Simulation summary

We ran RPBE//r²SCAN+rVV10 on the etch step XeF2(g) → F (on 1 Si) + XeF (on 1 Ge) (XeF2 breaking its Xe-F bond) on bare Si0.5Ge0.5(100), with buckled dimers (p(2×2)) (1.22 nm² cell) (remark: not checked against measurements; one random arrangement of the alloy) and found that its ΔE (separated reactants → product) is -3.39 eV.

We ran LAK + Landauer transport on the θ-CuAl2 (112)[1-10] symmetric tilt grain boundary with Cu replacing Al (number of solute atoms per unit GB area = 1.21 nm⁻²) (remark: the same calculation in r2SCAN missed its lab check on pure metals' clean boundaries; may include another fault beside the boundary; a lower structure may exist; may not be converged) and found that its ΔγGB (specific resistance change from the clean GB) is -0.018 fΩ m², its area-specific resistance is 0.594 fΩ m², its R̄ is 36.6 % and its ballistic Landauer conductance per unit area is 0.6169 ×10¹⁵ S/m².

When Mg located at the Σ5 (001) twist grain boundary of fcc Ir (solute on the Ir site 1.2 Å away from the interface plane, boundary area of 0.74 nm² per solute atom) is calculated with r2SCAN (remark: this method missed its lab check), the ΔE_seg (bulk Ir substitutional reference, negative = exothermic segregation) is -0.08 eV.

We ran rev-vdW-DF2 on the reaction Ta((CH3)3CN)(N(CH3)2)2(NH)* + H* → Ta((CH3)3CN)(N(CH3)2)(NH)* + HN(CH3)2* on N-terminated ε-TaN(10-11) and found that its Ta-N separation at the saddle point for the dissociating bond is 3.29 Å, its dTS(N-H), forming bond is 1.38 Å, its magnitude of the imaginary frequency at the transition state in the rigid-slab approximation is 1154 cm⁻¹, its net Bader charge of the adsorbate at the transition state is -0.86 e and its zero-point energy correction to the forward activation energy is -0.06 eV.

When Ba on Hf's site next to W on Hf's site in monoclinic HfO2 (P21/c) (charge -2, spin 1, about C1 symmetry) is calculated with PBEsol on HSE06 geometries, the total spin-up minus spin-down population of the Ba atoms is 0.00 electrons, the total spin-up minus spin-down population of the Hf atoms is 0.15 electrons, the total spin-up minus spin-down population of the O atoms is 0.53 electrons and the total spin-up minus spin-down population of the W atoms is 1.32 electrons.

We ran r2SCAN on an O atom (bonded to 2 In and 2 Zn; 2.86 Å from the defect) at an O vacancy with one H 3.6 Å away (charge -1; as H on metal; the missing O was bonded to 2 In and 1 Zn; the metals nearest to the vacant site are In at 1.6 Å, In at 2.1 Å, In at 2.2 Å, Zn at 2.6 Å and Zn at 3.1 Å) in amorphous In-Ga-Zn oxide (In:Ga:Zn = 3:1:1) (remark: not checked against measurements; a learned potential made the glass; it may ionize in a larger cell; metals trap two of the electrons, and in HSE06 such forms are almost never as stable as charge +1; without the cell's charged background, about 0.2 eV higher per unit of positive charge; with the core hole its sign may differ) and found that its initial-state ΔBE(O 1s) vs. the O mean in the defect-free film is 0.63 eV and its initial-state ΔBE(O 1s) vs. the same atom without the defect is 0.10 eV.

When Sb substituting for W in amorphous W50Si20N30 (mean value over the sites sampled) is calculated with PBEsol on r²SCAN geometries (remark: not checked against measurements; a learned potential made the glass; some hops differ from the host atom's; only 1 site gave a value; sites were chosen for an easy hop of the host's atom), the Eb(solute–V_W), neighbouring pair, positive for attraction is 0.57 eV and the vacancy-mechanism activation energy referenced to W self-diffusion, ΔEm − Eb with Eb positive for attraction is -1.65 eV.

When a Nb_Zr center in monoclinic zirconia (P2_1/c) (charge 0, spin 1/2, about C1 symmetry, nucleus: Zr with 7 O at 2.05 to 2.28 Å, 3.43 Å from the atom with the most spin) is calculated with DD-PBE0 on HSE06 geometries, the Voronoi atomic spin population ρ is 0.008 electrons.

When the reaction Rh(EtCp)(chd)* + O* → Rh(cyclo[CH2CHCHCHCHCH])(EtCp)* + OH* on Rh(111) precovered with 7.6 O per nm² (1.57 nm² cell, chd: 1,3-cyclohexadiene) is calculated with rev-vdW-DF2 (remark: this method missed its lab check on clean surfaces' barriers; the layer has a lower arrangement that the search missed; the search may have missed a lower arrangement of the layer; it binds differently on the clean surface; the clean surface's cell may differ in width), the difference in gas-referenced transition-state energy between the covered and clean surfaces (covered − clean) is 0.56 eV.

When SiGe (F-43m) with V on 3.12% of the Si sites (7.3×10²⁰ cm⁻³) (ordered alloy, periodic array of neutral dopants, at the undoped r2SCAN lattice, no spin-orbit coupling) is calculated with TASK on r²SCAN geometries (remark: the same calculation in HSE06 missed its lab check), the hole optical mass from rigid-band filling of the pure host to the same carrier concentration is 0.293 m_e and the unscreened plasma energy Ep for an equal density of holes in the frozen band structure of the undoped crystal is 1.86 eV.

When an O atom (bonded to 2 Ga and 1 Zn; 3.54 Å from the defect) at interstitial H (charge -1; as H on metal; nearest metals Ga at 1.6 Å, Ga at 3.3 Å, Ga at 3.4 Å, Ga at 3.5 Å and Ga at 3.5 Å) in a-GaZnO (Ga:Zn = 2:1) is calculated with LAK on r²SCAN geometries (remark: such values missed their lab check; a learned potential made the glass; usually not the lowest form at this charge), the C_Q(¹⁷O) is 4.45 MHz.

When the ligand transfer F* + SiCl3(CH3) → Cl* + SiFCl2(CH3), which hands Cl to a top Mg atom (originally bonded to 5 F) on MgF2(110) facet (1.58 nm² surface cell) is calculated with RPBE//r²SCAN+rVV10 (remark: r2SCAN+rVV10 missed its lab check on barriers), the intrinsic activation energy (relative to the adsorbed reactant) is 0.91 eV, the TS energy relative to separated reactants is 0.96 eV and the barrier for the reverse step, starting from the adsorbed products is 0.33 eV.

We ran HSE06 ΔSCF on r²SCAN geometries on the Na_Sr–H_i complex in tetragonal strontium titanate (charge 0, atom: O with 1 H at 0.97 Å, 2 Ti at 2.11 Å and 3 Sr at 2.75 to 3.08 Å, 1.0 Å from the defect) (remark: such values missed their lab check) and found that its O 1s core-level shift relative to the same site in the perfect crystal is 2.27 eV and its O 1s BE shift referenced to the mean over O sites in the pristine host is 2.27 eV.

When a short-circuited NiSi2(111)/Ga0.67Sc0.33N(0001)/NiSi2(111) capacitor with a wurtzite film and Si-terminated electrodes (8 cation planes thick, ordered alloy with zigzag chains of the rarer cation, fluorite-type NiSi2 strained to fit the film, abrupt single-domain model, at the interface that the polarization points away from) is calculated with r²SCAN+rVV10 (remark: not checked against measurements), the N(film)–Si(electrode) contacts per unit interface area is 8.2 per nm², the minimum distance between N in the film and Si in the electrode is 1.77 Å, the average N(film)–Si(electrode) contact distance is 1.80 Å, the Ga(film)–Si(electrode) contacts per unit interface area is 1.2 per nm², the minimum distance between Ga in the film and Si in the electrode is 2.79 Å and the average Ga(film)–Si(electrode) contact distance is 2.79 Å.

We ran PBEsol on anatase TiO2 co-doped with 1 Er and 1 Ta on Ti sites per 16 formula units (most stable configuration found, fully relaxed cell, P1 symmetry, ideal anatase axes with a ≤ b) (remark: not checked against measurements; includes local shifts around the defects) and found that its average Ti polar off-centering along a is 0.011 Å, its polar displacement parallel to b averaged over titanium sites is 0.002 Å and its mean Ti polar displacement along the c axis is 0.000 Å.

When initially bare GaN(10-10), after replacing 2 N by 3 O at 2.0 places per nm² (0.99 nm² cell) is calculated with r²SCAN+rVV10 (remark: from a provisional projection), the initial-state average ICOHP of the back bonds to N left unbroken, for surface Ga that gains 2 added O neighbors is -5.74 eV and the mean ICOHP of the intact Ga–N back bonds after modification, for surface Ga bonded to 2 added O is -5.34 eV.

When gaseous Mg(NMe2)2 (name: bis(dimethylamido)magnesium) is calculated with G0W0@ωB97X-D3(BJ)//ωB97X-D3(BJ), the IE of occupied level 1, numbered from the top with degenerate levels merged is 7.8 eV.

When CH3C(O)2CHC(CH3)O(ad) → acac(ad) + O(ad) on platinum (111) (acac: acetylacetonate) is calculated with optB88-vdW//rev-vdW-DF2 (remark: not checked against measurements), the reaction energy E_rxn, non-interacting separate adsorbates is -0.21 eV.

When the S_Ge–Sb_Ge complex in alpha-germanium (at the measured lattice, charge +1, atom: Ge with 1 S at 2.39 Å and 3 Ge at 2.44 to 2.47 Å, 2.4 Å from the defect) is calculated with r²SCAN ΔSCF (remark: such values missed their lab check; one k-point can split like atoms by about 0.3 eV; less sure, as charge may have moved towards the hole), the Ge 2p binding energy shift with respect to the pristine bulk is 0.71 eV and the final-state contribution to the Ge 2p core-level shift relative to the perfect crystal is 0.01 eV.

We ran LAK on r²SCAN geometries on Sb-site-doped GaSb (F-43m) with 2.7×10²⁰ O atoms per cm³ (1.56% of that sublattice) (neutral-dopant supercell, cell held at the pristine r2SCAN+rVV10 lattice, point symmetry 3m at the site, spin-orbit coupling omitted) (remark: not checked against measurements; another form is close in energy, and other methods may prefer it; the conduction band edge is ill-defined) and found that its shift of the lowest split CBM level upon doping is -0.889 eV, its CB-edge spectral weight in the lowest split level is 18 %, its shift with doping of the next-to-lowest level of the split conduction band minimum (CBM) is 0.048 eV, its spectral weight carried by the second-lowest level arising from the conduction-band-edge splitting is 56 %, its doping-induced shift of the third-lowest sublevel of the split conduction band edge is 0.101 eV and its share of spectral weight in the third-lowest sublevel of the split CBM is 7 %.

When the reactant complex of the gas-phase abstraction TaI5 + GeH3 → TaI4 + GeH3I (doublet) is calculated with ωB97X-D3(BJ), the tantalum–iodine distance for the bond that the reaction cleaves is 2.68 Å, the tantalum-iodine bond order from Mayer analysis for the bond that the reaction breaks is 1.14, the d(Ge–I) for the bond formed by the reaction is 3.47 Å and the Ge-I MBO (bond formed on reaction) is 0.09.

We ran LAK ΔSCF on r²SCAN geometries on an O atom (neighbours Ga at 1.81 Å (which has 4 O), Ga at 1.86 Å (5 O), In at 2.35 Å (6 O); 2.6 Å from the defect) at interstitial H (charge -1; as H on metal; nearest metals In at 1.8 Å, In at 1.9 Å, In at 2.7 Å, In at 3.0 Å and Zn at 3.2 Å) in amorphous oxide with a metal composition of In:Ga:Zn = 3:2:1 (remark: not checked against measurements; a learned potential made the glass; usually not the lowest form at this charge; without the cell's charged background, about 0.2 eV higher per unit of positive charge) and found that its O 1s core-level shift (CLS) from the mean O binding energy in the pristine film is -0.02 eV.

When intact adsorbed AlMe2Cl on AlN(10-10) surface with every topmost Al capped by one OH and every topmost N by one H (adsorbate coverage of 1.08 per nm²) is calculated with r²SCAN on r²SCAN+rVV10 geometries (remark: the surface is metastable, as it has a lower form), the ΔVL on adsorption with respect to the adsorbate-free substrate is 0.78 eV.

When adsorbed NH2 on the ruthenium (0001) surface already bearing 1.9 methylcyclopentadienyl groups per square nanometer (surface cell area 1.59 nm²) is calculated with rev-vdW-DF2, the net charge of the adsorbed species by Bader analysis is -0.37 e, the ΔΦ_ads is -0.16 eV and the highest harmonic vibrational frequency of the adsorbate is 3411 cm⁻¹.

When the gas-phase abstraction Ru(MeCp)2 + OH → Ru(cyclo[C(CH2)CHCHCHCH])(MeCp) + H2O is calculated with PW6B95-D3(BJ)//ωB97X-D3(BJ) (remark: the same calculation in ωB97M-V missed its lab check on activation energies), the activation enthalpy at 298 K relative to the separated reactants on the doublet surface is -21.9 kJ mol⁻¹.

We ran HSE06 on r²SCAN+rVV10 geometries on zinc blende AlN with Mg on 6.25% of the cation sites and W on 2.08% of the cation sites (stress-free, one quasi-random Al44Mg3WN48 cell) (remark: this method missed its lab check) and found that its computed band gap Eg (counting any defect levels) is 3.19 eV.

We ran r²SCAN-D4//ωB97X-D3(BJ) on the gas-phase dissociative ionization e⁻ + Mn(OH)(Me-amd) → Mn(Me-amd) + OH⁺ + 2 e⁻ (Me-amd: N,N'-dimethylacetamidinato) (remark: not checked against measurements) and found that its thermochemical onset at 0 K is 17.30 eV.

We ran r2SCAN on tetragonal TaAl3 (tantalum trialuminide) (I4/mmm) (D022 structure, [111] tensile loading, all other stress components relaxed to zero) (remark: past the first instability in r2SCAN) and found that its lateral strain ε_lat parallel to [1-10] at 15% axial extension is -1.3 %, its lateral strain ε_lat parallel to [1-10] at 17.5% axial extension is -1.6 %, its lateral strain ε_lat parallel to [1-10] at 20% axial extension is -1.7 %, its lateral strain ε_lat parallel to [1-10] at 22.5% axial extension is -1.8 %, its lateral strain ε_lat parallel to [1-10] at 25% axial extension is -1.9 % and its lateral strain ε_lat parallel to [1-10] at 27.5% axial extension is -1.9 %.

We ran PBEsol on the germanium impurity atom on the (111) facet of cubic Cu (copper) (Fm-3m) (unreconstructed stepped (557) surface with 12.4 Å wide terraces and close-packed A-type steps ({100}-type microfacets), one Ge every 7.6 Å along the step direction) (remark: the same calculation in r2SCAN+rVV10 missed its lab check; sensitive to the k-mesh) and found that its step binding energy (most stable step site vs. most stable terrace site, positive if the step is favored) is 0.13 eV, its shift in step-edge energy per unit length for terrace-to-step transfer of germanium is -17 meV/Å, its log10 of the step-to-terrace site occupancy ratio (most stable site of each, dilute Boltzmann estimate at 25 °C) is 2.2, its log10 of the step-to-terrace site occupancy ratio (most stable site of each, dilute Boltzmann estimate at 200 °C) is 1.4 and its log10 of the step-to-terrace site occupancy ratio (most stable site of each, dilute Boltzmann estimate at 400 °C) is 1.0.

When the Se_Si–H_i complex in diamond cubic silicon (lowest-energy configuration for each charge state) is calculated with r2SCAN, the donor level (+/0) above Ev is 0.77 eV, the shift per unit pressure of the (+1/0) defect level measured from the valence band edge, ET − EV is -7 meV/GPa and the pressure coefficient of the energy separation from the (+1/0) level up to the CBM is -11 meV/GPa.

We ran r²SCAN on r²SCAN+rVV10 geometries on an N atom (in C3H11AlNO3; bonded to 3 C and Al) of the adsorbed product of the step O-AlH2(NMe3)* + O3 → O-AlH(NMe3)(OOOH)* (earlier: AlH3(NMe3) binds at O-H and loses H as H2) on OH-terminated α-cristobalite SiO2(101) bearing 4.9 single Si–OH groups per square nanometer (adsorbate coverage of 0.61 per nm²) (remark: the product may have lower forms) and found that its ground-state Bader charge of N is -1.27 e, its q_Bader(N) with the core hole (hole charge included) is -1.21 e and its number of electrons gained by the adsorbate on core-hole formation from Bader analysis, which overestimates the charge transfer is 0.06.

When dissociative attachment of a free electron to gas-phase V(tBu)Cl3, producing VCl3 and the t-butyl anion is calculated with ωB97M-V//ωB97X-D3(BJ) (remark: not checked against measurements), the thermochemical onset at 0 K is 1.70 eV.